DFT results

With HSE06 (relaxed in HSE06), we obtain for the F dopant at the O site of amorphous Ga-Zn-O with cation ratio Ga:Zn = 1:2 (mean over sites, Fermi level at the conduction band minimum, against ½F2 and ½O2) (remark: a learned potential made the glass; not checked against measurements; some of its traps are shallow in r2SCAN, and may ionise in a larger cell) a ΔEf (charge -1) of 0.23 eV. With HISS, we obtain for the F dopant at the O site of amorphous In-Ga-O with cation ratio In:Ga = 1:2 (mean over sites, Fermi level at the conduction band minimum, against ½F2 and ½O2) (remark: a learned potential made the glass; not checked against measurements; some sites trap no further electrons) a ΔEf (charge +1) of -0.10 eV. Calculations on the cyclo-CH2CH2CH2CHCH2CH2CHCH adsorption structure on Ir(100) with RPBE//rev-vdW-DF2 (remark: the same calculation in rev-vdW-DF2 missed its lab check) yield a formation energy relative to CH4(g) and H2(g) of 8.42 eV. With r2SCAN+rVV10//rev-vdW-DF2, we obtain for SiH3SiH2 adsorbed on Ru(10-15) precovered with 8.9 O per nm² (1.35 nm² cell) (remark: the same calculation in rev-vdW-DF2 missed its lab check on clean surfaces; the layer rearranges into a higher form than its reference, and a lower one may exist; an adsorbate has partly split; an adsorbed state may be short-lived; the search may have missed a lower arrangement of the layer) a formation energy relative to SiH4(g) and H2(g) of -2.42 eV and a shift in adsorption energy vs. the clean surface (positive if weaker) of 2.23 eV. With HISS, we obtain for an Al vacancy near the interface of Si3N4 on polar Al0.25Ga0.75N surfaces (3.2 Å into the Al0.25Ga0.75N from interface 1, the metal face, (0001), of Al0.25Ga0.75N against Si3N4, at a site bonded to 4 N, Fermi level at the VBM of Al0.25Ga0.75N, against fcc Al) (remark: one site in one model; a hybrid's energy for a metal is a doubtful reference; not checked against measurements) a ΔEf, charge state 0 of 9.60 eV. Calculations on C2 adsorbed on Al/Co-terminated CoAl(110) precovered with 6.6 AlCl per nm² (0.91 nm² cell) with r2SCAN+rVV10//rev-vdW-DF2 (remark: the same calculation in rev-vdW-DF2 missed its lab check on clean surfaces; the slab's lower magnetic state isn't used) yield a formation energy relative to CH4(g) and H2(g) of 3.84 eV. With HSE, we obtain for extra H atom at an interstitial site near the amorphous Al2O3/amorphous Si3N4 interface (2.3 Å into the amorphous Si3N4 from interface 2, bonded to 1 N at charge +1, bonded to 1 Al + 1 Si at charge -1, Fermi level at the VBM of amorphous Si3N4, against H2 molecules) (remark: one site in one model; not checked against measurements) a ΔEf, charge state +1 of -1.93 eV. Calculations on Al(CH3CH(CH2)CH3)3F adsorbed on Al/Ru-terminated RuAl(110) with RPBE//rev-vdW-DF2 (remark: the same calculation in rev-vdW-DF2 missed its lab check) yield a formation energy ΔEf with respect to solid aluminum and gaseous CH4, HF and H2 of 9.00 eV. With HSE, we obtain for an O vacancy near the interface of orthorhombic Hf0.5Zr0.5O2(100) on amorphous Al2O3 (2.1 Å into the orthorhombic Hf0.5Zr0.5O2 from interface 1, at a site bonded to 2 Hf + 1 Zr, Fermi level at the VBM of orthorhombic Hf0.5Zr0.5O2, against O2 molecules) (remark: one site in one model; not checked against measurements) a ΔEf, charge state +2 of -2.32 eV, a ΔEf, charge state +1 of 1.79 eV, a ΔEf, charge state 0 of 6.22 eV, a ΔEf, charge state -1 of 11.74 eV and a ΔEf, charge state -2 of 16.88 eV. With RPBE//rev-vdW-DF2, we obtain for the CH3NC(CH3)NC adsorbate on Co(0001) (remark: the same calculation in rev-vdW-DF2 missed its lab check) a formation energy relative to CH4(g), NH3(g) and H2(g) of 6.23 eV. Calculations on O_i near the SiO2/Si0.5Ge0.5(001) interface, Si0.5Ge0.5 strained to Si (0.8 Å into the Si0.5Ge0.5 from interface 2, bonded to 2 Si at charge 0, bonded to 2 Si at charge -2, Fermi level at the VBM of Si0.5Ge0.5, against O2 molecules) with HSE (remark: one site in one model; the defect moves or rebonds away from this site; its depth differs with its charge; not checked against measurements) yield a ΔEf, charge state -1 of -1.01 eV and a ΔEf, charge state -2 of -0.30 eV. With r2SCAN+rVV10//rev-vdW-DF2, we obtain for SiH3SiH2SiH2 adsorbed on Si-terminated CoSi2(111) precovered with 5.4 Co per nm² (1.12 nm² cell) (remark: the same calculation in rev-vdW-DF2 missed its lab check on clean surfaces; may include the slab's own magnetism; an adsorbate has partly split) a formation energy relative to SiH4(g) and H2(g) of -3.97 eV. Calculations on Rh(C2H4)2Cp adsorbed on Rh(211) precovered with 7.9 O per nm² (1.78 nm² cell) with rev-vdW-DF2 (remark: this method missed its lab check on clean surfaces) yield a formation energy (against Rh(C2H4)2Cp(g)) of -1.04 eV and a shift in adsorption energy vs. the clean surface (positive if weaker) of 1.93 eV. Calculations on the CCHCH2CHCCHCO adsorbate on Pt(111) with optB88-vdW//rev-vdW-DF2 (remark: the same calculation in rev-vdW-DF2 missed its lab check) yield a formation energy relative to CH4(g), H2O(g) and H2(g) of 7.03 eV. With r2SCAN+rVV10//rev-vdW-DF2, we obtain for SiHI2 adsorbed at Ni/Si-terminated NiSi(111) with 1.9 nm⁻² of pre-adsorbed dmap (1.54 nm² cell, dmap: 1-dimethylamino-2-propoxide) (remark: the same calculation in rev-vdW-DF2 missed its lab check on clean surfaces; the layer has a lower arrangement that the search missed) a formation energy relative to HI(g), SiH4(g) and H2(g) of -3.04 eV. Calculations on COOH adsorbed on Hf/N-terminated HfN(100) with optB88-vdW//rev-vdW-DF2 (remark: the same calculation in rev-vdW-DF2 missed its lab check) yield a formation energy relative to H2O(g), CH4(g) and H2(g) of 0.29 eV. Calculations on atomic Si adsorbed on Si-terminated tetragonal WSi2(112) precovered with 14.5 O per nm² (1.24 nm² cell) with r2SCAN+rVV10//rev-vdW-DF2 (remark: the same calculation in rev-vdW-DF2 missed its lab check on clean surfaces; the surface itself rearranges; the layer rearranges into a lower form than its reference; may include a further rebuilding of the surface) yield a formation energy relative to SiH4(g) and H2(g) of -0.89 eV and a shift in adsorption energy vs. the clean surface (positive if weaker) of -0.83 eV. With HSE, we obtain for an As vacancy near the interface of Al2O3 on As-terminated In0.5Ga0.5As(001) (9.7 Å into the In0.5Ga0.5As from interface 1, the upper As-terminated (001) face of In0.5Ga0.5As against Al2O3, at a site bonded to 2 Ga + 2 In, Fermi level at the VBM of In0.5Ga0.5As, against grey As) (remark: one site in one model; not checked against measurements) a ΔEf, charge state +3 of 2.67 eV, a ΔEf, charge state +2 of 2.69 eV, a ΔEf, charge state +1 of 2.12 eV, a ΔEf, charge state 0 of 2.87 eV and a ΔEf, charge state -2 of 4.67 eV. With HSE, we obtain for extra O atom at an interstitial site near the amorphous SiO2/amorphous InGaZnO4 interface (5.1 Å into the amorphous InGaZnO4 from interface 1, bonded to 1 O at charge +2, bonded to 1 Ga + 1 In + 1 Zn at charge 0, Fermi level at the VBM of amorphous InGaZnO4, against O2 molecules) (remark: one site in one model; includes a wider rearrangement of the stack; its depth differs with its charge; not checked against measurements) a ΔEf, charge state +1 of -0.18 eV. Calculations on a substitutional fluorine impurity (F_O) in low-density (5.24 g cm⁻³) amorphous InGaZnO4 (at an O site originally bonded to Ga at 1.87 Å, In at 2.11 Å, In at 2.15 Å, Fermi level at the conduction band minimum, against ½F2 and ½O2) with HISS (remark: a learned potential made the glass; not checked against measurements; one site in one model; it settled at another place or with other bonds) yield a ΔEf (charge +1) of -0.22 eV. Calculations on CH3CH2CH2 adsorbate on D0₂₃-type ZrAl3(110), Al termination with optB88-vdW//rev-vdW-DF2 (remark: the same calculation in rev-vdW-DF2 missed its lab check) yield a formation energy relative to CH4(g) and H2(g) of 1.43 eV. With HSE, we obtain for C on Si's site near the interface of Si4O5N2 on Si(001) (1.5 Å into the amorphous Si4O5N2 from interface 2, at a site bonded to 1 N + 3 O, Fermi level at the VBM of Si, against graphite and Si) (remark: one site in one model; not checked against measurements) a ΔEf, charge state 0 of 6.43 eV. With RPBE//rev-vdW-DF2, we obtain for SiHCl2 adsorbed on Si-terminated NbSi2(10-12) precovered with 11.7 F per nm² (1.53 nm² cell) (remark: the same calculation in rev-vdW-DF2 missed its lab check on clean surfaces; the surface itself rearranges; the layer has a lower arrangement that the search missed; may include a further rebuilding of the surface) a formation energy relative to HCl(g), SiH4(g) and H2(g) of -1.39 eV. Calculations on CH2CH2I adsorbed on Mo(110) precovered with 2.9 (CH3)3CN per nm² (1.75 nm² cell) with optB88-vdW//rev-vdW-DF2 (remark: the same calculation in rev-vdW-DF2 missed its lab check on clean surfaces; an adsorbed state may be short-lived) yield a formation energy relative to CH4(g), HI(g) and H2(g) of 0.73 eV. Calculations on Ga_As near the interface of Al2O3 on GaAs(001) with As termination (6.5 Å into the GaAs from interface 2, the lower As-terminated (001) face of GaAs against Al2O3, at a site bonded to 4 Ga, Fermi level at the VBM of GaAs, against α-Ga and grey As) with HSE (remark: one site in one model; a hybrid's energy for a metal is a doubtful reference; not checked against measurements) yield a ΔEf, charge state -1 of 2.89 eV and a ΔEf, charge state -2 of 3.69 eV. With HISS, we obtain for a Si vacancy near the interface of HfSiO4 on Si(001) (8.6 Å into the Si from interface 1, the upper (001) face of Si against HfSiO4, at a site bonded to 4 Si, Fermi level at the VBM of Si, against Si) (remark: one site in one model; a nearby site is lower; a lower state of another sort isn't counted; not checked against measurements) a ΔEf, charge state +2 of 4.32 eV. With r2SCAN+rVV10//rev-vdW-DF2, we obtain for SiHI2 adsorbed on Si-terminated tetragonal MoSi2(112) precovered with 4.0 N(CH3)2 per nm² (1.24 nm² cell) (remark: the same calculation in rev-vdW-DF2 missed its lab check on clean surfaces; the surface itself rearranges) a formation energy relative to HI(g), SiH4(g) and H2(g) of -1.61 eV. Calculations on H interstitial in amorphous In-Sn-Zn-O (In:Sn:Zn = 4:1:1) (mean over 3 sites with 2 In around the hydroxyl's O, Fermi level at the conduction band minimum, against ½H2) with HSE (remark: a learned potential made the glass; not checked against measurements) yield a ΔEf (charge +1) of -1.00 eV. Calculations on interstitial H near the interface of orthorhombic HfO2(100) on amorphous SiO2 (6.1 Å into the orthorhombic HfO2 from interface 2, bonded to 1 O at charge +1, bonded to 2 Hf at charge -1, Fermi level at the VBM of orthorhombic HfO2, against H2 molecules) with r²SCAN (remark: one site in one model; the H stays a proton, with its electrons on the stack's own atoms; not checked against measurements) yield a ΔEf, charge state 0 of 2.73 eV. With HSE, we obtain for B on Si's site near the interface of pseudomorphic Si0.75Ge0.25 on Si(001) (2.0 Å into the Si from interface 1, at a site bonded to 4 Si, Fermi level at the VBM of Si0.75Ge0.25, against α-rhombohedral B and Si) (remark: one site in one model; not checked against measurements) a ΔEf, charge state -1 of 1.01 eV. Calculations on atomic Al adsorbed on Al/Cu-terminated η2-CuAl(001) (axes b < c < a) with r2SCAN+rVV10//rev-vdW-DF2 (remark: the same calculation in rev-vdW-DF2 missed its lab check) yield a formation energy with respect to Al(s) of 0.38 eV. Calculations on P(CH3)2 adsorbed on Al/Cu-terminated θ-CuAl2(101) with RPBE//rev-vdW-DF2 (remark: the same calculation in rev-vdW-DF2 missed its lab check) yield a formation energy relative to CH4(g), PH3(g) and H2(g) of 0.67 eV.